Simulation summary

Formula; Symmetry; Case; Theory; ΔEf [eV/atom]; lab value
cubic MoMn2Ge; Fm-3m, No. 225; -; PBEsol; -0.08; -
rhombohedral Ge2O3; R-3c, No. 167; -; r2SCAN+U; -1.60; -
hexagonal Rh3BiS6; P6_3/m, No. 176; -; r2SCAN+rVV10; -0.39; -
rhombohedral TiCsTe2; R-3m, No. 166; -; r2SCAN; -1.01; -
monoclinic Fe7Co3ZnGeO16; Cm, No. 8; -; r2SCAN+U; -1.63; -
MnHf2TaN5; Cmcm; -; r2SCAN; -1.33; -
rhombohedral AlPt3O2; R-3m, No. 166; -; r2SCAN; -1.30; -
LaFe5P3; Cmcm; -; r2SCAN; -0.60; -
rhombohedral TaInF8; R-3m, No. 166; -; r2SCAN+rVV10; -3.09; -
rhombohedral YRb2SbSe2S2; R-3m, No. 166; -; vdW-DF3-opt2; -1.34; -
LiBiHg4S3; P-43m; -; r2SCAN+rVV10; -0.09; -
FeVO3; R32; -; HSE06; -2.25; -
triclinic Ga2Fe3Mn4; P-1, No. 2; -; r2SCAN; -0.06; -
Ag2HfVO5; P-3; -; r2SCAN+U; -2.18; -
monoclinic Ga2Ag3P3; Pm, No. 6; -; r2SCAN+rVV10; -0.20; -
rhombohedral TiPd6BaSe2S6; R-3, No. 148; -; r2SCAN; -0.81; -
tetragonal Hf3N2; I4/mmm, No. 139; -; r2SCAN; -1.54; -
tetragonal B2SeS2; I-42d, No. 122; NM calculation; r2SCAN+rVV10; -0.38; -
triclinic LiAgSn2F10·2H2O; P1, No. 1; -; r2SCAN; -2.11; -
monoclinic CrDyGeO5; C2/c, No. 15; -; r2SCAN; -2.67; -
triclinic Al6Ca10Si13N30; P1, No. 1; -; r2SCAN; -1.42; -
orthorhombic ferrosoferric oxide (Fe3O4); Pmma, No. 51; -; r2SCANh; -1.73; Fe3O4 (magnetite, Fd-3m): formation enthalpy = -1118 kJ/mol (298 K)
orthorhombic WInO4; Cmmm, No. 65; -; r2SCAN+U; -2.08; -
monoclinic RhBa3Se5; P2_1/c, No. 14; -; r2SCAN; -1.72; -